Calculated properties

(001) Hf₂NiC surface in Cmcm, slab thickness = 10.1 Å by GGA-PBEsol → work function 3.8 eV
(100) CaNiCN surface in P4/nmm, slab thickness = 5.1 Å by LDA → work function 3.3 eV
(010) HfZr₂Rh₂NiAl₃ surface in Amm2, slab thickness = 6.1 Å by HSE → work function 3.6 eV
(001) YNi₂Zn surface in Pmma, slab thickness = 6.5 Å by HSE (remark: doubtful) → work function 3.5 eV
(112̄0) CaZn surface in R3̄m, slab thickness = 10.9 Å by r²SCAN → work function 3.3 eV
(112̄0) Mo₂Ru₄CuAl surface in R3̄m, slab thickness = 10.6 Å by r²SCAN+D3(BJ)+SOC → work function 4.8 eV
(110) CaLa₄Zn₅ surface in P4/mmm, slab thickness = 10.4 Å by HSE → work function 3.0 eV
(112̄0) Ba₃As surface in R3̄m, slab thickness = 4.6 Å by r²SCAN → work function 2.2 eV
(110) MnRh₅In₄ surface in P4/mmm, slab thickness = 8.9 Å by optB88-vdW → work function 4.6 eV
Mn₂ZrGe₂, thin (100)-oriented layer, film thickness ~8 Å, plane indexed on the ordered lattice, Fe replacing the outermost Mn atoms by HSE (remark: doubtful) → work function 4.4 eV
(100) MgLa₂Y surface in C2/m, slab thickness = 13.1 Å by HSE → work function 3.0 eV
TaSeTe in P3m1, 2D slab, 4-layer slab by rVV10 (remark: doubtful) → work function 4.9 eV
(110) MgSc₃In₂ surface in P4/mmm, slab thickness = 10.0 Å by HSE → work function 4.1 eV
kotulskite (PdTe) in P6₃/mmc, (101̄0) surface, slab thickness = 10.8 Å by HSE → work function 4.9 eV
LaScPd₂Ga₂, thin (101̄0)-oriented layer, approx. thickness 12 Å, Zn instead of the outermost Ga by HSE → work function 4.1 eV
(110) MgCu₂In surface in Fm3̄m, slab thickness = 11.1 Å by GGA-PBEsol → work function 4.2 eV
(110) Ru₂NiAl₃ surface in P4/mmm, slab thickness = 6.3 Å by GGA-PBEsol → work function 4.9 eV
(100) VRhAs surface in Pnma, slab thickness = 6.0 Å by r²SCAN (remark: doubtful: this method may have relaxed the cell to another structure than the given one) → work function 4.1 eV
PdF₄ in Cmce, 2D slab, 1 ML by MS1 → work function 9.5 eV
Ca₃IrAl₃Si₂, thin (101̄0)-oriented layer, film thickness ~12 Å, plane indexed on the ordered lattice, Mg replacing the outermost Ca atoms by v2-sregTM → work function 4.1 eV
(112̄0) Y₄Ag₂InGa surface in R3̄m, slab thickness = 5.1 Å by r²SCAN+D3(BJ)-ATM → work function 3.5 eV
(010) Y₃Ir surface in Pnma, slab thickness = 13.8 Å by optPBE-vdW → work function 3.0 eV
Ni2SeTe2 in P-1, (001) surface, 5.0 Å film by r²SCAN+rVV10 → work function 5.0 eV
TiVO4 in I41md, (100) surface, 9.7 Å film by TM → work function 5.4 eV